Simulation summary

According to optB88-vdW//rev-vdW-DF2, AlCl3 adsorbed on Al-terminated RuAl(100) precovered with 2.5 Me-amd per nm² (1.61 nm² cell, Me-amd: N,N'-dimethylacetamidinate) (remark: the same calculation in rev-vdW-DF2 missed its lab check on clean surfaces; the layer rearranges into a higher form than its reference, and a lower one may exist) has an adsorption energy ΔE_ads (exothermic negative) of -2.52 eV.

At the RPBE level, PH3 adsorbed on a bare RuO2(110) slab (adsorbed without dissociation, 0.85/nm²) (remark: the same calculation in r2SCAN+rVV10 missed its lab check; the slab's magnetism is unchecked; at best metastable, as a reacted form is lower in r2SCAN+rVV10) shows an adsorbate binding energy E_b (more negative = stronger binding) of -0.94 eV.

According to RPBE//rev-vdW-DF2, adsorbed MoO2Cl2 on Mo(321) with preadsorbed Al at 5.4 atoms/nm² (lateral cell area: 1.11 nm²) (remark: the same calculation in rev-vdW-DF2 missed its lab check on clean surfaces; it may split as it lands) has an adsorption energy ΔE_ads (exothermic negative) of -3.13 eV.

At the optB88-vdW//rev-vdW-DF2 level, HCHO adsorbed on the Rh(111) surface precovered with 3.0 × 10^14 CH2CHCH2/cm² (lateral cell area: 1.01 nm²) (remark: the same calculation in rev-vdW-DF2 missed its lab check on clean surfaces) shows an adsorption energy ΔE_ads (exothermic negative) of -1.10 eV and a change in adsorption energy relative to the clean surface (positive = weaker binding) of 0.01 eV.

At the r2SCAN+rVV10 level, atomic N adsorbed on fluorinated bixbyite Y2O3(111), with 9.3 F per nm² (0.52 adsorbates per nm²) (remark: not checked against measurements; one of several forms of this termination; a bond of the surface opens) shows an adsorbate binding energy E_b (more negative = stronger binding) of -1.58 eV and a ΔE_ads relative to ½ N2(g) of 3.21 eV.

According to rev-vdW-DF2, SiH(CH3)3 adsorbed on Ir(111) precovered with 2.5 Me-amd per nm² (1.61 nm² cell, Me-amd: N,N'-dimethylacetamidinate) (remark: this method missed its lab check on clean surfaces) has an adsorption energy ΔE_ads (exothermic negative) of -0.57 eV.

According to RPBE//rev-vdW-DF2, Al(N(CH3)2)2Cl adsorbed on Al/Cu-terminated η2-CuAl(001) (axes b < c < a) (remark: the same calculation in rev-vdW-DF2 missed its lab check) has an adsorption energy ΔE_ads (exothermic negative) of -1.61 eV and a formation energy relative to Al(s), CH4(g), NH3(g), HCl(g) and H2(g) of 1.59 eV.

According to ωB97M-V//r2SCAN+rVV10, SiH2Cl2 adsorbed at the bare (001) facet of anatase-phase TiO2 (adsorbed without dissociation, 0.78/nm²) (remark: not checked against measurements; partly dissociated, with a bond stretched by over 18%; the real surface's reconstruction is left out; the surface is metastable, as it has a lower form; at best metastable, as a reacted form is lower in r2SCAN+rVV10) has an adsorbate binding energy E_b (more negative = stronger binding) of -1.90 eV.